GGA-PBEsol predicts that neutral Al on the Cu site in Al$_{4}$CuRh$_{5}$ in P4/mmm (40-atom cell, from the pure elements) has a formation energy of -2.6 eV.
HSE06 hybrid DFT gives Ca6SnSiNF in F-43m (remark: doubtful: the cell and its end members may not have kept one structure) an energy of mixing from Ca6Sn2NF and Ca6Si2NF in the Fm-3m structure of 6.057 meV/atom.
DFT-LDA predicts that a sheet of BiSb3S2Te4 in Pm (1 layer) (remark: doubtful: it includes the strain energy of another functional's geometry) has a formation energy of -0.1 eV per atom.
rVV10 gives a freestanding sheet of Pb$_{4}$O$_{2}$SBr$_{2}$ in C2/m (1 layer) an electron effective mass of 0.34 electron masses.
r2SCAN meta-GGA predicts that MgBaS$_{2}$(100) surface in Pnma (14.3 Å film) has an electron affinity of 3.7 eV.
GGA-PBEsol gives the (11-20) surface of Co2Pt2Ni3 in R3m (6.5 Å film) a work function of 4.8 eV.
r2SCAN meta-GGA predicts that Nb substituting for Ti (next to 7 Co and 7 Ti) in Ti4Co3 in R-3 (1 in 16) (remark: doubtful: the cells may be in different spin or electronic states, so their differences needn't come from the stated change) has a density of states within about 0.4 eV of the Fermi level of 0.748 states/eV per atom, a spin polarisation near the Fermi level of 44.65 % and a net spin moment of the cell of 10.1 μB.
HSE06 hybrid DFT gives Zn$_{2}$Cu$_{2}$PdTi$_{2}$(10$\bar{1}$1) surface in R$\bar{3}$m (10.8 Å film) a magnetic moment of 0.4 μB per atom.